{"formula": "In4Ga3Sb7", "sg": "Imm2", "xc": "r²SCAN", "unit-cell edge length a [angstrom]": 4.514, "lattice parameter b [angstrom]": 4.515, "lattice parameter c [angstrom]": 44.56}
{"formula": "Zr2BiAs", "sg": "P63/mmc", "case": "Cd-for-Bi substitution (Cd_{Bi}), on 1 of 8 sublattice sites", "xc": "BEEF-vdW", "density of electronic states g(E) within roughly 0.4 eV on either side of the Fermi level [states/eV per atom]": 0.477}
{"formula": "delta-tungsten mononitride", "sg": "P-6m2", "case": "Zr-for-W substitution (Zr_{W}), on 1 of 18 sublattice sites", "xc": "GGA-PBEsol", "energy of substitution [eV]": -3.4}
{"formula": "Ti3GeO8", "sg": "P2", "xc": "HSEsol", "calculated max. energy gap near EF [eV]": 3.710, "calculated E_gap (HOMO-LUMO) [eV]": 3.710}
{"formula": "FeRu3Zn12", "sg": "Amm2", "xc": "GGA-PBEsol", "net magnetization [μB/atom]": 0.1}
{"formula": "V2Fe3Si", "sg": "P63/mmc", "xc": "r²SCAN", "calculated band gap [eV]": 0.0}
{"formula": "LaScAgGa", "sg": "F-43m", "xc": "GGA-PBEsol", "density of electronic states g(E) within roughly 0.2 eV on either side of the Fermi level [states/eV per atom]": 1.093, "average Fermi velocity [10⁵ m/s]": 1.931, "modulus of rigidity (Hill average) [GPa]": 18.62, "Hill Young's modulus EH [GPa]": 51.29, "elastic modulus C11 [GPa]": 88.59, "elastic modulus C12 [GPa]": 60.53}
{"formula": "In2Ga2PSb3", "sg": "R-3m", "case": "(11-20) surface, d_slab = 9.9 Å", "xc": "r2SCAN+SOC", "WF [eV]": 4.4}
{"formula": "La6IrSn2", "sg": "P-62m", "case": "(10-10) surface, d_slab = 14.7 Å", "xc": "vdW-DF-cx", "WF [eV]": 1.8}
{"formula": "ZrNi5Si", "sg": "P4/mmm", "case": "neutral Si interstitial (Si_{i}), supercell size: 28 atoms", "xc": "LDA", "density of electronic states g(E) within roughly 0.4 eV on either side of the Fermi level [states/eV per atom]": 0.455}
{"formula": "Pt3Zn2", "sg": "P4/mmm", "case": "(110) surface, d_slab = 7.9 Å", "xc": "r²SCAN", "WF [eV]": 5.0}
{"formula": "Pb3S2Br2", "sg": "C2/m", "case": "(001) surface, d_slab = 7.6 Å", "xc": "sX-LDA", "calculated smallest direct gap [eV]": 2.058}
{"formula": "CuSnBiSe3", "sg": "P21/m", "case": "neutral Cu-on-Sn antisite, 24-atom cell, from the pure elements", "xc": "r²SCAN", "energy of formation [eV]": 1.1}
{"formula": "MgCd2Zn2S5", "sg": "Cm", "xc": "r2SCAN+D4", "electron band mass [mₑ]": 0.20}
{"formula": "LaZr2Ir2", "sg": "I4/mmm", "case": "neutral Zr vacancy (V_{Zr}), supercell size: 25 atoms", "xc": "HSE06", "density of electronic states g(E) within roughly 0.4 eV on either side of the Fermi level [states/eV per atom]": 0.698}
{"formula": "Sn2Pt3S3Se7", "sg": "P3m1", "xc": "rVV10", "density of electronic states g(E) within roughly 0.4 eV on either side of the Fermi level [states/eV per atom]": 0.186}
{"formula": "TaTi2SiC4", "sg": "P3m1", "case": "B-for-C substitution (B_{C}) (next to 3 Si and 1 Ta), on 1 of 16 sublattice sites", "xc": "HSE12s", "density of electronic states g(E) within roughly 0.4 eV on either side of the Fermi level [states/eV per atom]": 0.190}
{"formula": "Sc3ZnN", "sg": "Cmcm", "case": "(110) surface, 6.3 Å film", "xc": "GGA-PBEsol", "density of electronic states g(E) within roughly 0.2 eV on either side of the Fermi level [states/eV per atom]": 0.944}
{"formula": "CdZn4S4Se", "sg": "I-4m2", "case": "I substituting for Se, 1 in 5", "xc": "GGA-PBEsol", "calculated max. energy gap near EF [eV]": 1.511, "calculated E_gap (HOMO-LUMO) [eV]": 0.000}
{"formula": "FeNi2", "sg": "P-62m", "case": "(10-10) surface, 11.7 Å film", "xc": "HSE06", "remark": "doubtful: it includes the strain energy of another functional's geometry", "γ_surf [J/m2]": 1.9}
{"formula": "LaFe2PN", "sg": "Cmcm", "case": "(100) surface, d_slab = 3.7 Å", "xc": "HSE06", "density of electronic states g(E) within roughly 0.2 eV on either side of the Fermi level [states/eV per atom]": 0.363}
{"formula": "HfTaTi2Se8", "sg": "Cm", "case": "ultrathin sheet, 1-layer-thick film", "xc": "HSE06+D3(BJ)", "WF [eV]": 5.1}
{"formula": "Ag2GeS3", "sg": "Cm", "case": "Be-for-Ge substitution (Be_{Ge}), on 1 of 6 sublattice sites", "xc": "r2SCAN+D3(BJ)-ATM", "remark": "doubtful", "total spin magnetic moment of the cell [μ_B]": 0.434, "maximum local spin moment [μ_B]": 0.051}
{"formula": "Zr4C2N", "sg": "Cmmm", "xc": "r²SCAN", "volume per atom [Å³ per atom]": 15}